First-principles data

crystal, space group, system, expt., method, result
monoclinic Ga₂S₃, -, -, "density 3.77 g/cm³ (monoclinic, wurtzite superstructure), cohesive energy 3.92 eV per atom (heats of formation)", r²SCAN, density 3.56 g/cm3; decomposition energy (negative if stable) -32 meV/atom; cohesive energy 3.70 eV atom⁻¹
Al1 O1 Zr3, Pm-3m, -, -, r²SCAN, density 6.02 g/cm3; cohesive energy 5.97 eV atom⁻¹; total DOS at the Fermi energy 1.005 per eV per atom
MgHfSi2Te6, R3, -, -, r²SCAN, density 5.29 g/cm3; decomposition energy (negative if stable) 8 meV/atom; cohesive energy 3.67 eV atom⁻¹
HgMo2Te4, P-3m1, -, -, r2SCAN+rVV10, density 8.21 g/cm3; decomposition energy (negative if stable) 10 meV/atom; cohesive energy 3.50 eV atom⁻¹
Fe2NiAl3, Pmmm, -, -, r²SCAN, density 5.60 g/cm3; decomposition energy (negative if stable) 44 meV/atom; cohesive energy 4.49 eV atom⁻¹; total DOS at the Fermi energy 0.39 per eV per atom
Mn11 Pd21, P4/mmm, -, -, r²SCAN, density 9.92 g/cm3; decomposition energy (negative if stable) 22 meV/atom; cohesive energy 4.24 eV atom⁻¹; total DOS at the Fermi energy 0.45 per eV per atom
As2 Ba4 Se1, Pnma, -, -, r²SCAN, density 4.79 g/cm3; decomposition energy (negative if stable) 65 meV/atom; cohesive energy 3.95 eV atom⁻¹
Hf4 K1 N9 Nb2, P2/m, -, -, r²SCAN, density 7.92 g/cm3; decomposition energy (negative if stable) 74 meV/atom; cohesive energy 6.59 eV atom⁻¹
N3 W2, P6₃/mcm, -, -, r²SCAN, density 12.63 g/cm3; cohesive energy 6.63 eV atom⁻¹; total DOS at the Fermi energy 0.03 per eV per atom
Cr1 O4 Pd1, Cmmm, -, -, r²SCAN, density 6.18 g/cm3; cohesive energy 4.45 eV atom⁻¹
As2 Hf3, Pnma, -, -, r²SCAN, density 11.75 g/cm3; decomposition energy (negative if stable) -13 meV/atom; cohesive energy 5.99 eV atom⁻¹; total DOS at the Fermi energy 0.40 per eV per atom
Cu1 F48 N8 O16 P7, Cmmm, -, -, HSE06+D3, density 2.59 g/cm3; decomposition energy (negative if stable) 38 meV/atom
As1 Ir3 P1, I4/mmm, -, -, r²SCAN, density 13.18 g/cm3; decomposition energy (negative if stable) 153 meV/atom; cohesive energy 5.82 eV atom⁻¹; total DOS at the Fermi energy 0.34 per eV per atom
Mo1 Pb1 Ta2, P4/nmm, -, -, r²SCAN, density 13.39 g/cm3; decomposition energy (negative if stable) 168 meV/atom; cohesive energy 6.04 eV atom⁻¹; total DOS at the Fermi energy 0.80 per eV per atom
CoCuGa2, Fm-3m, -, -, r²SCAN, density 8.80 g/cm3; decomposition energy (negative if stable) 134 meV/atom; cohesive energy 3.60 eV atom⁻¹; total DOS at the Fermi energy 0.45 per eV per atom
CsNb3GeAs4, P6/mmm, no spin, -, r2SCAN+rVV10, density 5.77 g/cm3; cohesive energy 4.61 eV atom⁻¹; total DOS at the Fermi energy 0.21 per eV per atom